Computed values

| crystal | case | method | remark | absolute value of the imaginary vibrational frequency at the transition state, along [11-1] [THz] |
|---|---|---|---|---|
| empty Mo site on the Si-terminated C11b MoSi<sub>2</sub>(112) surface | outermost atoms shifted to the lowest-energy configuration found without enlarging the as-cut cell | r²SCAN | not checked against measurements; its lowest form is Si vacancy plus Mo vacancy plus Si adatom; a lower path may exist; a lower form of the defect may exist; may depend on the cell's size; may not be converged with the cell's size; uses lower magnetic states in which it wasn't relaxed; this form of the face wouldn't be stable in equilibrium | 3.0 |